r²SCAN predicts that a Zn atom (bonded to 5 O; 2.49 Å from the defect) at interstitial H (charge -1; as a hydroxyl; nearest metals Ga at 2.4 Å, Zn at 2.5 Å, Zn at 2.5 Å, Ga at 2.8 Å and Ga at 3.0 Å) in amorphous Ga-Zn oxide (Ga:Zn = 1:1) (remark: such values missed their lab check; a learned potential made the glass; metals trap two of the electrons; the sign means little, as η is near 1) has a ⁶⁷Zn quadrupole coupling C_Q (eQV_zz/h) of 13.7 MHz and an asymmetry ηQ of the quadrupole coupling tensor of 0.94. HSE gives the hafnium–yttrium complex (Hf_Al–Y_Al) in 2H-AlN (charge -1, spin 1, about Cs symmetry, nucleus: Al with 4 N at 1.82 to 1.90 Å, 5.47 Å from the atom with the most spin, mean of 2 alike) (remark: the sign means little, as η is near 1) a ²⁷Al quadrupolar coupling constant of -4.37 MHz and an asymmetry of the EFG tensor of 0.97. r2SCAN ΔSCF on r2SCAN+rVV10 geometries predicts that a Si atom (in a molecule with no bond to the surface; bonded to N and 3 C; one of 2 alike) of intact adsorbed SiMe3(NHSiMe3) on amorphous Si3N4 with 4.3 NH2 and 4.3 NH per nm² (coverage 0.86 per nm²) (remark: not checked against measurements; one small patch, and a learned potential made the glass; the surface is metastable, as it has a lower form) has a Si 2p3/2 core-level shift relative to Si bonded to N and 3 C in gas-phase SiMe3(NHSiMe3) of -1.48 eV, an initial-state part of the Si 2p3/2 shift (relative to Si bonded to N and 3 C in gaseous SiMe3(NHSiMe3)) of -0.58 eV and a final-state (screening) part of the Si 2p3/2 shift (relative to Si bonded to N and 3 C in gaseous SiMe3(NHSiMe3)) of -0.90 eV. rev-vdW-DF2//r2SCAN+rVV10 gives the reaction Hf* + 4 Cl* + 3 Htfac(g) → Hf vacancy + HfCl(tfac)3(g) + 3 HCl(g) (tfac = trifluoroacetylacetonate) at a top Hf atom (originally bonded to 4 O and 3 Cl) on chlorinated (-111)-oriented slab of monoclinic HfO2 with 9.2 × 10¹⁴ chlorine atoms per cm² (1.31 nm^2 surface supercell) (remark: r2SCAN+rVV10 missed its lab check on which materials etch; includes the strain of a crowded layer; may include a rearrangement of the surface) a total reaction energy per atom removed of 0.08 eV. PBEsol + non-self-consistent spin-orbit coupling on rescaled r2SCAN geometries predicts that a free-standing 1.28 nm thick (0001) film of WC in P-6m2 (9 atomic layers, both faces W-terminated, with 6.8 F atoms/nm² adsorbed in an ordered layer on the top face) has a N(EF) per atom of the conductor of 0.248 states/(eV atom). optB88-vdW//rev-vdW-DF2 predicts that the reaction MoO2(acac)2* → MoO2(CH3C(O)CC(CH3)O)(acac)* + H* on Mo(110) precovered with 24.0 B per nm² (1.75 nm² cell, acac: acetylacetonate) (remark: the same calculation in rev-vdW-DF2 missed its lab check on clean surfaces' barriers; the barrier may be too high, as the path starts above the reactants' lowest state; the search may have missed a lower arrangement of the layer) has an apparent activation energy relative to the gas-phase reactant of -1.25 eV. rev-vdW-DF2 predicts that an ordered monolayer of the alkyne C12H5F17 (C-H* + R-C≡CH → C-CH=CHR*, R = 1H,1H,2H,2H-perfluorodecyl) on diamond(111), with one H on each top C atom (3.65 molecules per nm², 2 per cell) (remark: this kind of calculation missed its lab check; such tilts were far too large) has an average tilt of the tails away from the perpendicular to the surface of 30.5 degrees. r²SCAN predicts that K interstitial in a-MoN (inserted into the largest voids, then relaxed, average over sites) (remark: this method missed its lab check; a learned potential made the glass; other atoms move most in some hops; the glass settled further at some sites; single hops understate the barrier to diffusion) has a minimum single-hop barrier of 1.83 eV. r2SCAN+rVV10 gives the etch step (*Ge)2(*SiH)Ge• + SF6(g) → (*Ge)2(*SiH)GeF + SF5(g) (the dangling bond taking F from SF6) on H-terminated Si0.5Ge0.5(100)-(2×1) with one H per dimer atom (supercell cross-section 1.22 nm²) (remark: this method missed its lab check on barriers; one random arrangement of the alloy; semilocal DFT tends to lower or remove radicals' barriers) a barrier height ΔE‡ above the adsorbed pre-reaction complex of 0.44 eV, a transition-state energy minus the sum of the isolated reactant energies of 0.19 eV, an Ea,rev (from adsorbed products) of 1.14 eV and an overall reaction barrier, taken as the greatest climb from any state to a later one on the energy profile including desorption of 0.44 eV. optB88-vdW//rev-vdW-DF2 gives HCO adsorbed on the Rh(211) surface with 1.7 preadsorbed Cp ligands per nm² (cell cross-section 1.78 nm^2) (remark: the same calculation in rev-vdW-DF2 missed its lab check on clean surfaces; the search may have missed a lower arrangement of the layer; the clean surface's cell may differ in width) a ΔE_ads relative to the clean surface (positive = weaker adsorption) of -0.13 eV. r2SCAN+rVV10 predicts that a V_O–NH complex near the a-HfO2/monolayer WSe2 interface (within non-crystalline HfO2, 2.0 Å from interface no. 1) (remark: one site in one model; shallow levels aren't counted) has a stable charge state q for all Fermi levels in the gap of the WSe2 monolayer of 0.00 e. r2SCAN+rVV10 with HSE06 band edges gives Ba on Ge's site in Ge4Se3S in P-1 (an ordered alloy, on the 2i site with 1 S + 2 Se neighbours at a mean 2.53 Å, with the pure elements as reservoirs) (remark: not checked against measurements) a formation energy for EF in the middle of the band gap of -3.93 eV and a preferred defect charge q with the electron chemical potential at mid-gap of 0.00 e. HSE gives Ag on Mo's site in free-standing monolayer 2H-MoTe2 (remark: the spin is unsure; such sites, shapes and spins missed their lab check) a net spin magnetic moment (q = +1) of 4 μB and a net spin magnetic moment (q = 0) of 5 μB. r2SCAN ΔSCF on r2SCAN+rVV10 geometries gives a P atom (in PH2; bonded to 2 H, and to C of the surface) of reacted PH3 (split into PH2 (on C) and H (on Si)) on bare (11-20) face of 4H-SiC (0.93 nm⁻² coverage) (remark: its lab check passed, but had no case like this; other products may be lower) a P 2p3/2 core-level binding energy (CLBE, from the surface's pre-adsorption vacuum level, aligned to one measured peak) of 136.60 eV. r2SCAN with a full core hole predicts that an O atom (neighbours Zn at 1.92 Å (which has 4 O), Ga at 1.95 Å (4 O), In at 2.19 Å (5 O), In at 2.46 Å (6 O); 2.85 Å from the defect) at an O vacancy (charge 0; the missing O was bonded to 1 In and 2 Ga; nearest metals Ga at 1.6 Å, In at 1.7 Å, Ga at 2.2 Å, Zn at 2.9 Å and In at 3.1 Å) in a-InGaZnO (In:Ga:Zn = 2:3:1) (spectral broadening 1 eV, measured ZnO peak used as the energy calibration standard) (remark: not checked against measurements; a learned potential made the glass) has an O K-edge XAS peak cross-section (1st of 3 peaks) of 1.27 Mb, a cross section at the 2nd of 3 maxima in the O K-edge NEXAFS of 0.89 Mb and a maximum cross-section of the 3rd of 3 peaks in the O K-edge absorption spectrum of 0.67 Mb. ωB97X-D3(BJ) gives the gas-phase reaction Ru(C2H5)Cp(CO)2 + Si(CH3)(OSiH3)3 → Ru(CH3)Cp(CO)2 + Si(OSiH3)3(CH2CH3) (second reactant: a molecular model of a methyl; surface modeled: a low-k organosilicate) a ΔS‡ (298 K, 1 bar, singlet path, vs. separated reactants) of -224.6 J/(mol K) and a change in zero-point energy on going from the free reactants to the singlet transition state of 0.0 kJ/mol. optB86b-vdW gives a 4-layer stack of GaS in AbbA CaaC AbbA BccB stacking (sites lettered from the bottom, anions in capitals) (remark: not checked against measurements; this method probably binds layers somewhat too strongly) an interlayer adhesion energy per interface of 19.26 meV Å⁻². r²SCAN gives an In atom (bonded to 5 O; 3.56 Å from the defect) at an O vacancy (charge +2; the missing O was bonded to 4 In; nearest metals In at 2.3 Å, In at 2.4 Å, In at 2.6 Å, In at 2.7 Å and Ga at 3.3 Å) in a-InGaZnO (In:Ga:Zn = 3:2:1) (remark: not checked against measurements; a learned potential made the glass; the structure isn't a minimum in HSE06; without the cell's charged background, about 0.2 eV higher per unit of positive charge; with the core hole its sign may differ) an initial-state indium 1s core-electron binding energy minus its mean value in the film without defects of -0.36 eV and an initial-state contribution to the In 1s binding energy shift, referenced to the same atom with no defect present of 0.04 eV. r²SCAN predicts that a free-standing 2.29 nm thick (110) film of PtAl2 in Fm-3m (11 atomic layers) (remark: this method missed its lab check on elements' work functions) has an electron work function of 4.57 eV. r²SCAN gives an In atom (with a share of the trapped electrons; neighbours O at 2.10, 2.13, 2.25 and 2.35 Å; nearest metal Ga at 2.65 Å; 1.73 Å from the defect) at an O vacancy with one H 2.6 Å away (charge -1; as H on metal; the missing O was bonded to 1 In, 1 Ga and 2 Zn; the metals nearest to the vacant site are Ga at 1.6 Å, In at 1.7 Å, Zn at 2.2 Å, Zn at 2.3 Å and Zn at 3.6 Å) in a-InGaZnO (In:Ga:Zn = 2:1:1) (remark: a learned potential made the glass; metals trap two of the electrons, and in HSE06 such forms are almost never as stable as charge +1) a sphere-projected s population difference for the same atom (defective minus defect-free) of 0.11. r²SCAN predicts that the sulfur–vacancy complex (S_N–Vac_N) in cubic BN (most stable configuration on the diffusion path) (remark: the pair may not be bound; not checked against measurements) has a lowest eigenvalue of the elastic dipole tensor in charge state +2, with the Fermi level at the VBM (positive for lattice expansion) of 11.4 eV, an intermediate principal component of the defect elastic dipole in charge state +2, Fermi energy at the valence-band maximum, positive for a defect that expands the host of 25.2 eV and an elastic dipole tensor, max. principal value (q = +2, EF at VBM, > 0 for expansion) of 27.1 eV. ωB97M-V/SMD//B3LYP-D4 gives the transition state of the first step in aqueous-phase In-As cleavage of the InAs model compound In(OH)2(H2O)-AsH2 by H2O (1 further explicit water, in pure water, hydrolysis; at this point: 3 H transfers) an In-As WBO (bond to leaving group) of 0.73, an intrinsic atomic orbital (IAO) charge on the In center of 1.41 e and a q_IAO(leaving As) of 0.04 e. ωB97X-D3(BJ) predicts that the reactant complex of the gas-phase abstraction W((CH3)3CN)2(N(CH3)2)2 + H → W(CH3C(CH2)(CH3)N)((CH3)3CN)(N(CH3)2)2 + H2 (S = 1/2) has a ΔS with respect to the free reactants at 298 K and 1 bar of -98.2 J/(mol K), a W–H bond length (additional bond between the reactants) of 1.77 Å, a Mayer bond order of the extra tungsten–hydrogen bond connecting the two reactant fragments of 0.90, a Hirshfeld partial charge summed over the first reactant's atoms of 0.11 e and a net spin population on the first reactant fragment of 0.94. r2SCAN ΔSCF on HSE06 geometries predicts that a Si atom (bonded to 1 H at 1.62 Å, 2 Si at 2.33 to 2.34 Å and 2 Ge at 2.37 to 2.58 Å; bonded to the added H; 8.9 Å into the Si0.5Ge0.5 from the interface) at interstitial H (charge -1; 7.9 Å into the Si0.5Ge0.5 from the interface) in a stack of SiO2 on Si0.5Ge0.5(001) strained to Si (remark: atoms' shifts narrowly missed their lab check; one small model of the interface; the alloy is an ordered stand-in; the frozen core made Si's shifts 12% too large in test molecules) has a ΔBE (Si 2p, same atom, with defect minus without) of -0.46 eV. r2SCAN with HSE06 band edges predicts that Se on O's site in alpha-TeO2 in P41212 (in the growth that favours it most, with chemical potentials relative to the elements of -0.02 eV for Se and -1.58 eV for O) (remark: not checked against measurements) has a formation energy in the +3 charge state with the Fermi level at the valence band maximum of -2.12 eV, a formation energy in the +2 charge state with the Fermi level at the valence band maximum of -1.21 eV, a formation energy in the +1 charge state with the Fermi level at the valence band maximum of 0.62 eV, a formation energy in the 0 charge state with the Fermi level at the valence band maximum of 1.74 eV, a formation energy in the -1 charge state with the Fermi level at the valence band maximum of 5.52 eV and a formation energy in the -2 charge state with the Fermi level at the valence band maximum of 8.29 eV. r2SCAN+rVV10 predicts that the etch step *YF3 + *O + HF(g) + H2O(g) → *YF3-F + *O-H + H2O(g) (HF splitting its H-F bond over YF3 and O, with H2O as the proton's relay) on fluorinated cubic bixbyite Y2O3(111) with F density 9.3 nm⁻² (supercell cross-section 1.94 nm²) (remark: not checked against measurements; the surface has many forms, and lower ones may exist) has a pre-reaction coadsorption energy of the two molecules (negative values indicate binding) of -1.60 eV, an E(separated products) − E(separated reactants) of -0.29 eV and an energy of reaction from infinitely separated reactants to surface-bound products prior to desorption of -1.17 eV. r²SCAN predicts that an In atom (bonded to 6 O; 3.85 Å from the defect) at an O vacancy holding one H (charge -1; as H on metal; the missing O was bonded to 4 In; nearest metals In at 2.2 Å, In at 2.3 Å, In at 2.5 Å, In at 2.6 Å and Ga at 3.5 Å) in a-InGaZnO (In:Ga:Zn = 3:1:1) (remark: such values missed their lab check, which had only other elements; a learned potential made the glass; it may ionize in a larger cell; metals trap two of the electrons, and in HSE06 such forms are almost never as stable as charge +1; the sign means little, as η is near 1) has a ¹¹⁵In NMR quadrupolar coupling parameter C_Q of 195 MHz and an asymmetry ηQ of the quadrupole coupling tensor of 0.98. RPBE//rev-vdW-DF2 gives the splitting of Al(CH3)2Cl* into Al(CH3)Cl* and CH3* on the NiAl(100) surface with aluminum as the outermost layer (remark: it probably has a faster way to split) an activation barrier relative to the adsorbed reactant of 0.00 eV and an apparent activation energy relative to the gas-phase reactant of -1.08 eV. r²SCAN predicts that lanthanum-site palladium in cubic La2O3 in Ia-3, #206 (at the 8a Wyckoff position with 6 O nearest neighbours, average distance 2.45 Å) has a d_min(Pd–O), q = +2 of 2.06 Å, a Δr(Pd) from the lattice site, q = +2 of 0.00 Å, a d_min(Pd–O), q = +1 of 2.12 Å, a Δr(Pd) from the lattice site, q = +1 of 0.00 Å, a d_min(Pd–O), q = 0 of 2.14 Å and a Δr(Pd) from the lattice site, q = 0 of 0.05 Å. r2SCAN ΔSCF on r2SCAN+rVV10 geometries gives an O atom (in C5HF6O2; bonded to C) of reacted hexafluoroacetylacetone (enol) (split into C5HF6O2 (on Zn) and H (on O)) on hydroxylated hexagonal (wurtzite) ZnO(10-10) with terminal OH at 3.0, bridging OH at 3.0 and H2O at 3.0 per nm² (0.75 nm⁻² coverage) (remark: not checked against measurements; other products may be lower) a core-level O 1s binding-energy shift relative to O bonded to C in gaseous Hhfac of -2.30 eV, an initial-state part of the O 1s shift (relative to O bonded to C in gaseous Hhfac) of -0.89 eV and a screening (final-state) part of the O 1s binding-energy shift vs. O bonded to C in gas-phase hexafluoroacetylacetone of -1.41 eV. harmonic transition-state theory on rev-vdW-DF2 predicts that the reaction SiH3N(CH3)2* → N(CH3)2* + SiH3* on Si/Ti-terminated Ti5Si3(0001) (remark: this method missed its lab check on barriers; the program warned about an electronic state; it probably has a faster way to split) has a log10 of the rate constant of the forward reaction in s⁻¹ at 200 °C of 7.1, a log10 of the rate constant of the forward reaction in s⁻¹ at 300 °C of 8.2, a log10 of the rate constant of the forward reaction in s⁻¹ at 400 °C of 9.0, a log10 of the backward rate constant in site⁻¹ s⁻¹ at 300 °C and unit coverages of 3.3 and a log10 γ at 300 °C, γ = reaction probability per gas-surface collision of 0.0. G0W0@ωB97X-D3(BJ)//ωB97X-D3(BJ) predicts that gaseous Mo(acac)2 (name: bis(acetylacetonato)molybdenum) (remark: not checked against measurements) has a binding energy of the occupied level numbered 19 from the HOMO, degenerate sets counted once of 14.5 eV, a binding energy of the occupied level numbered 20 from the HOMO, degenerate sets counted once of 14.9 eV, a binding energy of the occupied level numbered 21 from the HOMO, degenerate sets counted once of 15.1 eV, a binding energy of the occupied level numbered 22 from the HOMO, degenerate sets counted once of 16.0 eV, a binding energy of the occupied level numbered 23 from the HOMO, degenerate sets counted once of 16.1 eV and a binding energy of the occupied level numbered 24 from the HOMO, degenerate sets counted once of 16.5 eV.